DFT results

## Hf3Sb2S3 in P-62m, (10-10) surface, 18.8 Å film
LDA results
remark: doubtful: it includes the strain energy of another functional's geometry
surface energy: 1.43 J/m²

## CSi7 in P3m1, (11-20) surface plane, t_film = 9.1 Å
PBE results
remark: doubtful: it includes the strain energy of another functional's geometry
surface energy: 0.70 J/m²

## KBiS2 (potassium bismuth sulfide) in R-3m, (11-20) surface plane, t_film = 8.2 Å
LAK results
remark: doubtful: it includes the strain energy of another functional's geometry
surface energy: 0.31 J/m²

## Zn2STe in P3m1, (11-20) surface plane, t_film = 6.1 Å
PBEsol+D3(BJ) results
remark: doubtful: it includes the strain energy of another functional's geometry
surface energy: 0.53 J/m²

## WGeSi in Cm, (010) surface plane, t_film = 9.2 Å
PBEsol results
surface energy: 2.20 J/m²

## Ru2P (diruthenium phosphide) in Fm-3m, (111) surface plane, t_film = 15.8 Å
PBEsol results
surface energy: 2.07 J/m²

## L12 Fe3Pd, (111) surface plane, t_film = 6.4 Å
SevenNet-l3i5 (machine-learned potential) results
surface energy: 1.69 J/m²

## hcp lead in P63/mmc, (0001) surface plane, t_film = 14.6 Å
LDA results
surface energy: 0.50 J/m²
expt.: Pb (Fm-3m): mean surface energy 0.56 J/m² (generally measured just below melting point)

## Al3P2As in P3m1, (11-20) surface plane, t_film = 7.8 Å
PBEsol results
surface energy: 0.90 J/m²

## Ni2SeS in P-6m2, (11-20) surface, 7.1 Å film
PBEsol results
remark: doubtful: it includes the strain energy of another functional's geometry
surface energy: 0.54 J/m²

## KAg2SbTe4 in I-42m, (100) surface, 14.6 Å film
RPBE results
remark: doubtful: it includes the strain energy of another functional's geometry
surface energy: 0.02 J/m²

## ZnSiN2 in P3m1, (11-20) surface, 9.1 Å film
optB88-vdW results
surface energy: 1.15 J/m²

## 4H-silver in P63/mmc, (0001) surface plane, t_film = 7.0 Å
PET-OMat-S (machine-learned potential) results
surface energy: 0.72 J/m²
expt.: Ag (Fm-3m): mean surface energy 1.14 J/m² (crystal-vapor)

## MgSn2O3 in P21/m, (010) surface plane, t_film = 8.0 Å
LDA results
remark: doubtful: it includes the strain energy of another functional's geometry
surface energy: 0.73 J/m²

## PbSnSTe in R3m, (11-20) surface, 6.5 Å film
PBE results
remark: doubtful: it includes the strain energy of another functional's geometry
surface energy: 0.35 J/m²

## RuCoAl in I4mm, (100) surface, 5.7 Å film
MACE-MPA-0 (machine-learned potential) results
surface energy: 2.33 J/m²

## TaNbAsP in Imm2, (010) surface plane, t_film = 6.9 Å
PW91 results
remark: doubtful: it includes the strain energy of another functional's geometry
surface energy: 2.37 J/m²

## TiGeSi in F222, (110) surface, 8.4 Å film
PBE results
remark: doubtful: it includes the strain energy of another functional's geometry
surface energy: 1.86 J/m²

## InAlPAs in P3m1, (11-20) surface plane, t_film = 6.1 Å
PBEsol results
surface energy: 0.65 J/m²

## TiMo5 in P4/mmm, (101) surface plane, t_film = 6.0 Å
EAM (force field) results
surface energy: 2.30 J/m²

## Hg3Zn2SeTe4 in R3m, (11-20) surface, 8.8 Å film
LDA results
remark: doubtful: it includes the strain energy of another functional's geometry
surface energy: 0.23 J/m²

## GaAl3O6 in R-3, (11-20) surface, 9.8 Å film
PBEsol results
surface energy: 1.62 J/m²

## ZrTiGe2Si2 in C2, (100) surface plane, t_film = 4.4 Å
PET-MAD-S 1.6 (machine-learned potential) results
surface energy: 1.22 J/m²

## HfZr2Ti3N6 in C2/m, (100) surface, 14.0 Å film
SevenNet-0 (machine-learned potential) results
surface energy: 2.18 J/m²

## Ni2In3 in P-3m1, (0001) surface plane, t_film = 16.1 Å
r2SCAN results
remark: doubtful: it includes the strain energy of another functional's geometry
surface energy: 1.21 J/m²

## zincblende magnesium selenide in F-43m, (110) surface plane, t_film = 6.3 Å
PW91 results
remark: doubtful: it includes the strain energy of another functional's geometry
surface energy: 0.47 J/m²

## AuAg in R-3m, (10-11) surface plane, t_film = 7.5 Å
PET-OMat-S (machine-learned potential) results
surface energy: 0.80 J/m²

## LiIrGa2 in Fm-3m, (110) surface plane, t_film = 4.3 Å
PBEsol results
surface energy: 1.14 J/m²

## CoPd in C2/m, (001) surface, 8.7 Å film
MEAM (force field) results
surface energy: 2.04 J/m²

## NaLiCl2 in P4/mmm, (110) surface, 5.4 Å film
r2SCAN results
remark: doubtful: it includes the strain energy of another functional's geometry
surface energy: 0.17 J/m²

## Cu3Au-type Ni3Mn, (111) surface plane, t_film = 6.1 Å
PBE results
remark: doubtful: it includes the strain energy of another functional's geometry
surface energy: 2.06 J/m²

## monoclinic zirconia in P21/c, (001) surface plane, t_film = 7.8 Å
PBE results
remark: doubtful: it includes the strain energy of another functional's geometry
surface energy: 1.24 J/m²
expt.: ZrO2 (monoclinic, P21/c): mean surface energy 2.9 J/m² (surface enthalpy, hydrated surface, averaged over facets, calorimetry on nanoparticles)